Calculated properties

Compound & Symmetry & System & Method & Remark & Result & experiment \\
\hline
tetragonal ZnGa$_2$S$_4$ & P$\bar{4}$2m, No. 111 & F on the S site & HSE06 & further charges may be stable & transition level above valence band (+1/-1) 2.38 eV; transition level below conduction band (+1/-1) 0.80 eV & - \\
cuspidine-type Pr$_4$Ga$_2$O$_9$ & - & Mg on the Pr site, site 4e at 0.17 0.62 0.57 & r2SCAN with HSE06 band edges & 4f levels left out & transition level above valence band (+2/+1) 1.03 eV; transition level below conduction band (+2/+1) 4.12 eV; transition level above valence band (+1/-1) 1.37 eV; transition level below conduction band (+1/-1) 3.78 eV & - \\
hexagonal GaN & - & Ca on the Ga site & HSE06 & further charges may be stable & transition level above valence band (0/-1) 0.49 eV; transition level below conduction band (0/-1) 2.71 eV & GaN (P63mc): defect level above the valence band 169 meV (for Ca, acceptor) \\
wurtzite AlN & - & complex of Y on the Al site and Y on the Al site & r2SCAN & - & transition level above valence band (+1/0) -0.17 eV; transition level above valence band (0/-1) 4.86 eV & - \\
cubic Y$_3$Au$_3$Bi$_4$ & I$\bar{4}$3d, No. 220 & H interstitial & DD-RSH-CAM & further charges may be stable & transition level above valence band (+1/-1) 0.51 eV; transition level below conduction band (+1/-1) 0.09 eV & - \\
orthorhombic BiTaO$_4$ & - & vacant Bi site & HSE06 & - & transition level above valence band (+3/+2) 0.48 eV; transition level below conduction band (+3/+2) 3.97 eV; transition level above valence band (+2/+1) 0.94 eV; transition level below conduction band (+2/+1) 3.51 eV; transition level above valence band (+1/-3) 1.21 eV; transition level below conduction band (+1/-3) 3.24 eV & - \\
cubic Cd$_3$BeS$_4$ & P$\bar{4}$3m, No. 215 & S self-interstitial & r2SCAN with HSE06 band edges & - & transition level above valence band (+2/+1) 0.31 eV; transition level below conduction band (+2/+1) 2.44 eV; transition level above valence band (+1/0) 0.69 eV; transition level below conduction band (+1/0) 2.07 eV; transition level above valence band (0/-2) 2.07 eV; transition level below conduction band (0/-2) 0.68 eV & - \\
trigonal Mg$_4$Sb$_2$O$_9$ & P$\bar{3}$c1, No. 165 & vacant O site, site 6f at 0.29 0 0.25 & HSE06 & - & transition level above valence band (+2/+1) 2.85 eV; transition level below conduction band (+2/+1) 1.98 eV; transition level above valence band (+1/0) 3.09 eV; transition level below conduction band (+1/0) 1.74 eV; transition level above valence band (0/-1) 4.72 eV; transition level below conduction band (0/-1) 0.10 eV & - \\
orthorhombic Y$_3$AlO$_6$ & Cmc2$_1$, No. 36 & N on the O site, site 4a at 0 0.45 0.71 & HSE06 & - & transition level above valence band (0/-1) 2.11 eV; transition level below conduction band (0/-1) 3.97 eV & - \\
LaV3O9 & P21/m & Cl on O's site, site 2e at 0.07 0.25 0.35 & HSE06 & - & transition level above valence band (+1/0) 2.40 eV; transition level below conduction band (+1/0) 1.80 eV & - \\
rhombohedral CsMgH$_3$ & R$\bar{3}$m, No. 166 & Cu on the Mg site, site 6c at 0 0 0.38 & r2SCAN with HSE06 band edges & further charges may be stable & transition level above valence band (+3/+2) 0.64 eV; transition level below conduction band (+3/+2) 3.03 eV; transition level above valence band (+2/+1) 0.70 eV; transition level below conduction band (+2/+1) 2.98 eV; transition level above valence band (+1/0) 2.33 eV; transition level below conduction band (+1/0) 1.35 eV & - \\
stannite-type Cu$_2$ZnGeSe$_4$ & - & Cu-on-Zn antisite & r2SCAN with HSE06 band edges & - & transition level above valence band (0/-1) 0.06 eV; transition level below conduction band (0/-1) 0.74 eV & - \\